First-principles data

Crystal	Space group	System	Method	Remark	DOS within ~0.2 eV of EF [states/eV per atom]
K2AlF6	-	film, in (10-10) orientation,, about 10 Å thick (on the ordered crystal's own axes), with Cs for the outermost K	r2SCAN meta-GGA	-	1.503
Hf3N	P6322	(11-20) surface, 5.5 Å film	HSE06 hybrid DFT	-	0.522
TaW2S6	Cm	-	HSE06+D3(BJ)	-	0.226
MoPd7	I4/mmm	-	vdW-DF3-opt2	-	0.942
Y2Pd2Cu3(100) surface	C2/m	8.9 Å film	r2SCAN meta-GGA	-	0.503
MgGa2	-	film, in (0001) orientation,, about 10 Å thick, with Al for the outermost Ga	DFT-LDA	doubtful	0.450
Pt4PdZn5	P4/mmm	-	DFT-LDA	-	0.221
TaAlSi	-	film, in (0001) orientation,, about 11 Å thick	HSE06 hybrid DFT	-	0.276